At the r2SCAN on HSE06 geometries level, Sb_Ga in wurtzite GaN (charge +1, spin 1/2, about C3v symmetry, nucleus: Ga with 4 N at 1.94 to 1.98 Å, 7.34 Å from the atom with the most spin) (remark: the isotropic part lacks core polarization; in a test radical the isotropic part was over 25% off the all-electron value) shows a ⁶⁹Ga isotropic hyperfine coupling of 10.2 MHz and a ⁶⁹Ga anisotropic hyperfine parameter b (A∥ = a + 2b) of 0.25 MHz. At the PBE0-D3(BJ)//ωB97X-D3(BJ) level, the removal of NH3 from gaseous InH(NH3) to leave InH (remark: not checked against measurements) shows a ΔE_diss(0 K) of 0.39 eV. According to r2SCAN, an In atom (bonded to 4 O and 1 H; to 4 O without the defect; 2.28 Å from the defect) at interstitial H (charge -1; as H on metal; nearest metals In at 1.9 Å, In at 2.3 Å, In at 2.9 Å, Ga at 3.1 Å and Ga at 3.4 Å) in amorphous In-Ga-Zn oxide (In:Ga:Zn = 10:1:1) (remark: not checked against measurements; a learned potential made the glass; usually not the lowest form at this charge; without the cell's charged background, about 0.2 eV higher per unit of positive charge; with the core hole its sign may differ) has an initial-state In 1s core-level shift (CLS) from the mean In binding energy in the defect-free film of 0.20 eV and an In 1s binding energy shift without final-state effects, relative to the same atom in the absence of the defect of 0.10 eV. At the r2SCAN+rVV10//rev-vdW-DF2 level, the elementary step CH3C(CH2)NCCH3* + * → CH3CNC(CH2)CH2* + H* on θ-CuAl2(001) with Al termination (remark: the same calculation in rev-vdW-DF2 missed its lab check) shows an activation energy from the adsorbed reactant of 1.40 eV. At the optB88-vdW//r2SCAN+rVV10 level, (1-ethyl-1,4-cyclohexadiene)(ethylbenzene)ruthenium adsorbed on a full inhibitor layer of bis(dimethylamino)dimethylsilane (bound by SiMe2(NMe2)2 + H* → SiC4H12N* + C2H7N; 2.1 per nm²) on amorphous SiO2 with 4.1 OH per nm² (1.45 nm² cell) (remark: not checked against measurements; one patch of a glass that a learned potential made; the slab has a lower form) shows a molecular ΔE_ads (negative for binding) of -1.21 eV. At the r2SCAN+rVV10 level, SrTiO3 (perovskite, 4 f.u. cell, 1 La in place of Sr, 1 Al in place of Ti) (lowest arrangement found, (110) film clamped to the lattice of SrRuO3, space group P1, pseudocubic axes a ≤ b) (remark: not checked against measurements; functionals disagree on how polar it is; for one orientation of the dopants; the cell is polar, so this may be a frozen ferroelectric's response; its symmetry isn't settled; omits the quantum motion that keeps real SrTiO3 non-polar; includes local shifts around the defects) shows an ionic polarisation using formal charges of 1.4 μC/cm². According to PBE0-D3(BJ), gaseous WI5 has a dipole moment of 1.86 D, a HOMO level of -6.66 eV, a calculated E_gap (HOMO-LUMO) of 2.15 eV, a vibrational zero-point energy of 8.6 kJ mol⁻¹, an absolute entropy at 298 K (standard state) of 494 J/(mol K) and a harmonic frequency of the strongest IR band of 200 1/cm. At the HSE06 on r2SCAN+rVV10 geometries level, a 5-layer stack of WS2 in AbA CaC AcA BaB AbA stacking (sites lettered from the bottom, anions in capitals) (remark: not checked against measurements) shows a zone-center VBM energy with the top-side vacuum level set to zero of -5.489 eV, a projected weight of the highest-energy valence band state on layer 1 from the bottom of 10 %, a projected weight of the highest-energy valence band state on layer 2 from the bottom of 33 %, a projected weight of the highest-energy valence band state on layer 3 from the bottom of 37 %, a projected weight of the highest-energy valence band state on layer 4 from the bottom of 18 % and a projected weight of the highest-energy valence band state on layer 5 from the bottom of 3 %.